Computed values

compound & system & functional & remark & result \\
\hline
Ta substituting for one Mo atom at a depth of 4.6 Å in Mo(100) & - & BEEF-vdW on rescaled rev-vdW-DF2 geometries & the same calculation in rev-vdW-DF2 missed its lab check on pure metals & substitution energy (Ta taken from solid Ta, Mo returned to solid Mo) -0.34 eV \\
substitutional Si on the Ni site 0.1 Å beneath the Ni/Si-terminated (010) surface of NiSi & axis convention b < a < c & BEEF-vdW on rescaled rev-vdW-DF2 geometries & the same calculation in rev-vdW-DF2 missed its lab check on pure metals & substitution energy (Si taken from solid Si, Ni returned to ferromagnetic solid Ni) 0.81 eV; segregation energy (from the like site 5.0 Å deep, negative if this site is favored) -1.67 eV \\